DFT results

* non-crystalline InGaZnO$_4$ formed by cooling at 270 kelvin per picosecond, In atom (bonded to 5 O; 3.56 Å from the defect) at an O vacancy (charge +2; the missing O was bonded to 1 In, 1 Ga and 2 Zn; nearest metals In at 2.2 Å, Ga at 2.4 Å, Zn at 2.4 Å, Zn at 2.5 Å and In at 3.6 Å): LAK on r2SCAN geometries (remark: such values missed their lab check, which had only other elements; a learned potential made the glass) QCC C_Q for In-115 185 MHz